DFT results

- Ca2MgS3 (P-3m1): r2SCAN conduction-band density-of-states effective mass 1.1 m_e, effective DOS Nc (T = 300 K) 3.1e+19 per cm³, CB1–CB2 separation 1.61 eV, hole eff. mass 0.82 m_e, mh* (DOS) 0.84 m_e, Nv at room temperature 1.9e+19 per cm³
- FrRb3S2 (P-4m2): r²SCAN+rVV10 conduction-band density-of-states effective mass 0.34 m_e, effective DOS Nc (T = 300 K) 4.9e+18 per cm³, CB1–CB2 separation 0.94 eV, hole eff. mass 2.4 m_e, mh* (DOS) 2.3 m_e, Nv at room temperature 8.7e+19 per cm³
- ZnPtTeO6 (P4_2nm): r2SCAN conduction-band density-of-states effective mass 0.48 m_e, effective DOS Nc (T = 300 K) 8.4e+18 per cm³, CB1–CB2 separation 0.40 eV, hole eff. mass 5.0 m_e, mh* (DOS) 5.9 m_e, Nv at room temperature 3.6e+20 per cm³
- BiHfZrO6 (Cmm2): r2SCAN conduction-band density-of-states effective mass 1.2 m_e, effective DOS Nc (T = 300 K) 3.1e+19 per cm³, CB1–CB2 separation 3.26 eV, hole eff. mass 0.95 m_e, mh* (DOS) 3.0 m_e, Nv at room temperature 1.3e+20 per cm³
- Na2MnSe2 (Ibam): r²SCAN+rVV10 conduction-band density-of-states effective mass 0.50 m_e, effective DOS Nc (T = 300 K) 8.8e+18 per cm³, energy distance to the next-lowest conduction band with the same spin orientation 0.34 eV, hole eff. mass 3.6 m_e, mh* (DOS) 6.5 m_e, Nv at room temperature 4.1e+20 per cm³
- SrTh(CN2)3 (R3): r2SCAN conduction-band density-of-states effective mass 1.5 m_e, effective DOS Nc (T = 300 K) 4.7e+19 per cm³, CB1–CB2 separation 0.37 eV, hole eff. mass 1.7 m_e, mh* (DOS) 3.1 m_e, Nv at room temperature 1.3e+20 per cm³
- InCrO4Cl (C2/m): r2SCAN conduction-band density-of-states effective mass 4.1 m_e, effective DOS Nc (T = 300 K) 2.1e+20 per cm³, CB1–CB2 separation 0.34 eV, hole eff. mass 3.5 m_e, mh* (DOS) 4.7 m_e, Nv at room temperature 2.6e+20 per cm³
- C14H10O2N2Br2 (P-1): r²SCAN+rVV10 conduction-band density-of-states effective mass 4.8 m_e, effective DOS Nc (T = 300 K) 2.7e+20 per cm³, CB1–CB2 separation 1.34 eV, hole eff. mass 1.4 m_e, mh* (DOS) 3.2 m_e, Nv at room temperature 1.4e+20 per cm³
- CaVSbO6 (P-31c): r2SCAN conduction-band density-of-states effective mass 2.0 m_e, effective DOS Nc (T = 300 K) 6.8e+19 per cm³, CB1–CB2 separation 0.00 eV, hole eff. mass 5.3 m_e, mh* (DOS) 19 m_e, Nv at room temperature 2.1e+21 per cm³
- Fr3Ce(PO4)2 (P-3m1): r²SCAN+U conduction-band density-of-states effective mass 14 m_e, effective DOS Nc (T = 300 K) 1.4e+21 per cm³, energy distance to the next-lowest conduction band with the same spin orientation 0.00 eV, absolute energy difference between the majority- and minority-spin conduction band edges 0.56 eV, mh* (DOS) 25 m_e, Nv at room temperature 3.1e+21 per cm³
- Ba2TeCl2 (P-3m1): r²SCAN+rVV10 conduction-band density-of-states effective mass 1.4 m_e, effective DOS Nc (T = 300 K) 4.3e+19 per cm³, CB1–CB2 separation 1.26 eV, hole eff. mass 2.2 m_e, mh* (DOS) 5.9 m_e, Nv at room temperature 3.6e+20 per cm³
- C9H13Cl2CoNS2 (P-1): r²SCAN+rVV10 conduction-band density-of-states effective mass 18 m_e, effective DOS Nc (T = 300 K) 2e+21 per cm³, energy distance to the next-lowest conduction band with the same spin orientation 0.99 eV, hole eff. mass 38 m_e, mh* (DOS) 13 m_e, Nv at room temperature 1.1e+21 per cm³